GGA-PBE run on CoAgAl4(11-20) slab in R-3m, No. 166, 6.2-Å-thick slab finished: surface formation energy = 1.23 J/m2
SevenNet-l3i5 (machine-learned potential) run on MgZn2O3(010) slab in Imm2, No. 44, 14.7-Å-thick slab finished: surface formation energy = 0.89 J/m2
BLYP run on KCu3S2(100) slab in C2/m, No. 12, 19.8-Å-thick slab (remark: doubtful: it includes the strain energy of another functional's geometry) finished: surface formation energy = 0.36 J/m2
GGA-PBE run on CaHfO2F2(11-20) slab in R3m, No. 160, 3.7-Å-thick slab (remark: doubtful: it includes the strain energy of another functional's geometry) finished: surface formation energy = 0.60 J/m2
rigid-ion Morse (force field) run on MgZn4O5(110) slab in I4/mmm, No. 139, 8.5-Å-thick slab finished: surface formation energy = 1.03 J/m2
LDA+U run on TaVO5(010) slab in P21/m, No. 11, 5.6-Å-thick slab (remark: doubtful: it includes the strain energy of another functional's geometry) finished: surface formation energy = 0.85 J/m2
GGA-PBE run on wurtzite CdS(11-20) slab, 4.2-Å-thick slab finished: surface formation energy = 0.27 J/m2
rev-vdW-DF2 run on beta-NaFeO2-type MgSiN2(010) slab, 6.5-Å-thick slab (remark: doubtful: it includes the strain energy of another functional's geometry) finished: surface formation energy = 2.26 J/m2
PET-OMat-S (machine-learned potential) run on epsilon-Ag3Sn in Pmmn, (100) surface, 4.9 Å film finished: surface formation energy = 0.54 J/m2
LDA run on ScIn3Te4(100) slab in I-42m, No. 121, 12.4-Å-thick slab finished: surface formation energy = 0.25 J/m2
PET-OMat-S (machine-learned potential) run on Cs2PtC2 in P-3m1, (11-20) surface, 11.5 Å film finished: surface formation energy = 0.22 J/m2
GGA-PBEsol run on RhCo in P-6m2, (11-20) surface, 6.5 Å film finished: surface formation energy = 2.75 J/m2
PET-MAD-S 1.6 (machine-learned potential) run on Pt2SSe2Te(010) slab in Cm, No. 8, 5.7-Å-thick slab finished: surface formation energy = 0.93 J/m2
MACE-MPA-0 (machine-learned potential) run on CaF2-type CoSi2(110) slab, 5.6-Å-thick slab finished: surface formation energy = 1.58 J/m2
r²SCAN run on Li2VO2F(100) slab in C2/m, No. 12, 8.8-Å-thick slab finished: surface formation energy = 2.04 J/m2
WC run on NiAl3(010) slab in C2/m, No. 12, 8.3-Å-thick slab (remark: doubtful: it includes the strain energy of another functional's geometry) finished: surface formation energy = 1.39 J/m2
BKS (force field) run on orthorhombic tridymite (SiO2) in C2221, No. 20, (110)-oriented surface, 4.4-Å-thick slab finished: surface formation energy = 1.39 J/m2 [experimental value: SiO2 (phase not stated): mean surface energy 0.287 J/m² (surface free energy in vacuo)]
GGA-PBE run on SiC in P63/mmc, (10-10) surface, 9.9 Å film (remark: doubtful: it includes the strain energy of another functional's geometry) finished: surface formation energy = 3.02 J/m2 [experimental value: SiC (phase not stated): mean surface energy 2.8 J/m² (ceramic)]
GGA-PBE run on Fe4CoNi2(0001) slab in R-3m, No. 166, 17.2-Å-thick slab finished: surface formation energy = 2.09 J/m2
GGA-PBE run on HfZrN2(010) slab in C2/m, No. 12, 7.9-Å-thick slab finished: surface formation energy = 2.45 J/m2
GGA-PBEsol run on RuIr in R-3m, (11-20) surface, 4.0 Å film finished: surface formation energy = 3.30 J/m2
GGA-PBE run on Pd3Ag in I4/mmm, (100) surface, 7.8 Å film (remark: doubtful: it includes the strain energy of another functional's geometry) finished: surface formation energy = 1.40 J/m2
SevenNet-0 (machine-learned potential) run on NbCoNiSi2 in I-4m2, (100) surface, 3.6 Å film finished: surface formation energy = 1.93 J/m2
GGA-PBEsol run on orthorhombic perovskite CaTiO3(001) slab, 10.7-Å-thick slab finished: surface formation energy = 1.05 J/m2
LDA run on TiCrN2(110) slab in P4/mmm, No. 123, 8.3-Å-thick slab (remark: doubtful: it includes the strain energy of another functional's geometry) finished: surface formation energy = 1.64 J/m2
GGA-PBEsol run on Sn3Te2(010) slab in P21/m, No. 11, 4.0-Å-thick slab (remark: doubtful: it includes the strain energy of another functional's geometry) finished: surface formation energy = 0.26 J/m2
PET-MAD-S 1.6 (machine-learned potential) run on InGaSb2 in P3m1, (11-20) surface, 4.4 Å film finished: surface formation energy = 0.39 J/m2
PET-MAD-S 1.6 (machine-learned potential) run on SnSTe(001) slab in F-43m, No. 216, 5.6-Å-thick slab finished: surface formation energy = 0.24 J/m2
GGA-PBE run on Th2S3-type Ti2O3(001) slab in Pnma, No. 62, 4.1-Å-thick slab finished: surface formation energy = 1.67 J/m2
GGA-PBE run on MnP-type PdSi(010) slab, 3.5-Å-thick slab finished: surface formation energy = 1.25 J/m2
revPBE run on TlBiTe2 in R-3m, (11-20) surface, 11.2 Å film (remark: doubtful: it includes the strain energy of another functional's geometry) finished: surface formation energy = 0.23 J/m2
rev-vdW-DF2 run on LiSc2Ga2(100) slab in P4/mbm, No. 127, 10.3-Å-thick slab (remark: doubtful: it includes the strain energy of another functional's geometry) finished: surface formation energy = 1.50 J/m2